First-principles data

solid Pd(C9H5F5NO)2 (C9H5F5NO has SMILES [O-]C(=Cc1ccccn1)C(F)(F)C(F)(F)F), molecular crystal, space group P21/c, 2 formula units per primitive cell by r2SCAN-D4//rev-vdW-DF2 (remark: the same calculation in rev-vdW-DF2 missed its lab check on differences between like compounds) → sublimation enthalpy at 298 K 150.2 kJ/mol
sublimation Al2(C8H15N2)2(Et)4(s) → Al2(C8H15N2)2(Et)4(g) (C8H15N2 has SMILES CCC(C)N=C1CCC[N-]1), molecular crystal, space group P21/c, 2 formula units per primitive cell by rev-vdW-DF2 (remark: this method missed its lab check on differences between like compounds; this functional's sublimation energies depend on the pseudopotentials) → sublimation enthalpy at 298 K 163.8 kJ/mol